Formula & System & Method & Remark & Result \\
\hline
amorphous Al$_{2}$O$_{3}$ with 7.2 OH groups/nm² & surface O atom (bonded to 2 Al; 4.8 Å below the adsorbate-free surface's top heavy atom) beside reacted Mo(NMe2)4 (turned into C8H25MoN4 (with H from the slab, on O)), adsorbate coverage of 0.90 per nm² & r2SCAN on r2SCAN+rVV10 geometries & one small patch, and a learned potential made the glass; the surface is metastable, as it has a lower form; other products may be lower & Bader charge on O in the ground state -1.64 e; Bader charge of O with the core hole (hole charge included) -0.91 e \\
clean Mo(110) & surface Mo atom (bonded to 10 Mo, and to C and O of the adsorbate; level with the adsorbate-free surface's top heavy atom; one of 6 alike) beside the adsorbed product of the step Mo(CO)6 → Mo(CO)5* + CO*, adsorbate coverage of 0.89 per nm² & r2SCAN on r2SCAN+rVV10 geometries & the product may have lower forms & Bader charge on Mo in the ground state 0.27 e; Bader charge of Mo with the core hole (hole charge included) -0.17 e; highest minus lowest initial-state Mo 3d5/2 core-level shift (CLS) among like atoms 0.30 eV \\